Computed values

Compound  Case  Method  Remark  Ga 2p3/2 core-level shift with respect to the substrate line [eV]  Initial-state contribution to the Ga 2p3/2 core-level shift relative to the substrate peak [eV]  Screening component of the substrate-referenced gallium 2p3/2 binding-energy shift [eV]
beta-Ga₂O₃ (010) (clean surface)  surface Ga atom (bonded to 5 O, and to O of the adsorbate; 1.6 Å below the adsorbate-free surface's top heavy atom) beside intact adsorbed HCOOH, coverage 0.73 per nm²  r2SCAN ΔSCF on r2SCAN+rVV10 geometries  its lab check passed, but had no case like this; the surface is metastable, as it has a lower form; at best metastable, as a reacted form is lower; a bond of the surface opens  0.06  -0.03  0.09